compound & case & method & remark & ω_harm (lowest mode of the band) [cm⁻¹] & ω_harm (highest mode of the band) [cm⁻¹] & harmonic vibrational frequency for an electric field normal to the surface [cm⁻¹] & harmonic frequency ω as probed by a surface-parallel IR field [cm⁻¹] \\
\hline
(101) surface of α-cristobalite SiO2 with 4.9 Q³ silanols/nm² & band of the Si-O stretch of OH bonded to Si (mixed with the motion of the slab's own bonds; bend of OH bonded to Si; the higher in wavenumber of 2 such; 6 modes per cell) at the reacting site before the step O-MoOCl3* + NH3 → O-MoOCl2(NH2)* + HCl (earlier: MoOCl4 binds at O-H and loses Cl as HCl), supercell cross-section 1.6 nm² & r2SCAN+rVV10 & such values missed their lab check in r2SCAN+rVV10 & 938 & 989 & 978 & 964 \\